Computed values

Q: What does r2SCAN+rVV10 give for CsScTe₄ (P4/nbm) (elements: metals) (remark: another defect is cheaper)?
A: The lowest formation energy of an A_B + B_A antisite defect pair is 2.76 eV.

Task: estimate the r2SCAN meta-GGA result for Cd₃HfNi₂ (Fd3̄m) (elements: metals).
Answer: lowest formation energy of an A_B + B_A antisite defect pair 1.16 eV

Task: estimate the r2SCAN meta-GGA result for IrNNa₂ (P3₁12) (elements: metals).
Answer: lowest formation energy of an A_B + B_A antisite defect pair 2.26 eV

Q: What does r2SCAN meta-GGA give for K₂MgSn (P6₃/mmc) (elements: metals)?
A: The lowest formation energy of an A_B + B_A antisite defect pair is 1.36 eV.

Q: What does r2SCAN meta-GGA give for SiTi (I4₁/amd) (elements: metals)?
A: The lowest formation energy of an A_B + B_A antisite defect pair is 4.66 eV.

Task: estimate the r2SCAN meta-GGA result for AcAl₄ (I4/mmm) (elements: metals).
Answer: lowest formation energy of an A_B + B_A antisite defect pair 4.34 eV

Q: What does r2SCAN+rVV10 give for GeSeTe (Cc) (elements: metals)?
A: The lowest formation energy of an A_B + B_A antisite defect pair is 2.06 eV.

Q: What does r2SCAN+rVV10 give for NbNiTe2 (Pmna) (remark: another defect is cheaper)?
A: The lowest formation energy of an A_B + B_A antisite defect pair is 2.17 eV.